First-principles data

r2SCAN+rVV10 gives the reaction Ru(acac)(CO)2* + H2 → RuH(CO)2* + Hacac on methylated amorphous SiO2 (a model of SiOCH), with 2.8 Si-CH3 and 1.4 OH per nm², carrying the product of O-H* + Ru(acac)2(CO)2 → O-Ru(acac)(CO)2* + Hacac (1.45 nm² cell) (remark: one patch of a glass that a learned potential made; the slab may have a lower form) a partial charge of the reacting Ru atom at the transition state from Bader analysis of 1.25 e.
r2SCAN+rVV10 gives Ge2H6 adsorbed on amorphous HfO2 with 6.7 OH per nm² (1.19 nm² cell) (remark: not checked against measurements; one patch of a glass that a learned potential made) a molecular adsorption energy (negative if bound) of -0.62 eV.
transition-state theory on rev-vdW-DF2//r2SCAN+rVV10 gives the reaction [C2H3O2]* + HfCp2Me2 → Me* + [C2H3O2]Hf(C5H5)2Me* (HfCp2Me2 = bis(cyclopentadienyl)dimethylhafnium) at a full inhibitor layer of acetic acid (bound by AcOH → C2H3O2* + ½ H2; 7.6 per nm²) on clean (0001) facet of Ru (1.57 nm² cell, gas at 10 Pa) (remark: not checked against measurements; from a constrained structure, not a true saddle; with estimated vibrations) an Arrhenius activation energy of the reaction from the adsorbed state at 250 °C of 4.70 eV, a log10(k/s⁻¹) from the adsorbed state at 250 °C of -34.7 and a log10 of the reaction probability at 250 °C of -49.7.
r2SCAN+rVV10 gives the reaction [C4H9S]* + MoCp2H2 → H* + [C4H9S]MoH(C5H5)2 (MoCp2H2 = bis(cyclopentadienyl)dihydridomolybdenum) at a full inhibitor layer of butanethiol (bound by BuSH → C4H9S* + ½ H2; 6.1 per nm²), less one molecule per cell, on bare W(110) (1.48 nm² cell) (remark: not checked against measurements; other bonds change too; the reference layer relaxed to a lower form) an adsorbed-product state energy with respect to the isolated reactants of 1.27 eV and a reaction energy including product desorption, relative to the separated reactants of 1.69 eV.
r2SCAN+rVV10 predicts that the reaction Mo(PhEt)2 → C16H19Mo* + H* (by C-H scission, on the surface's metal atoms; Mo(PhEt)2 = bis(ethylbenzene)molybdenum) at a full inhibitor layer of butanal (bound by butanal → C4H7O* + ½ H2; 5.6 per nm²), less one molecule per cell, on pristine TiN(100) (1.78 nm² cell) (remark: not checked against measurements; from a constrained structure, not a true saddle) has an ETS − E(separated reactants) of 1.58 eV.
transition-state theory on optB88-vdW//r2SCAN+rVV10 predicts that bis(ethylcyclopentadienyl)ruthenium adsorbed on a full inhibitor layer of butanoic acid (bound by nPrCOOH → C4H7O2* + ½ H2; 6.1 per nm²) on clean (111) facet of Cu (1.48 nm² cell, gas at 10 Pa) (remark: not checked against measurements; with estimated vibrations) has a log10 of the equilibrium fractional coverage by the intact molecule at 250 °C, ignoring reactions of -8.8.
transition-state theory on rev-vdW-DF2//r2SCAN+rVV10 predicts that the reaction Mo(CO)6 → Mo(CO)5* + CO* at a full inhibitor layer of butanethiol (bound by BuSH → C4H9S* + ½ H2; 5.9 per nm²), less one molecule per cell, on bare Mo(110) (1.54 nm² cell, gas at 10 Pa) (remark: not checked against measurements; from a constrained structure, not a true saddle; the inhibitors move aside, over an unknown barrier; the top may be a constrained point on the way into the layer; the top of the way in, as none of the reaction's own was located; with estimated vibrations) has a base-10 logarithm of the per-site net rate in s⁻¹ at 150 °C, assuming no competing reactions of -18.7, a base-10 logarithm of the per-site net rate in s⁻¹ at 250 °C, assuming no competing reactions of -15.2 and a base-10 logarithm of the per-site net rate in s⁻¹ at 350 °C, assuming no competing reactions of -12.8.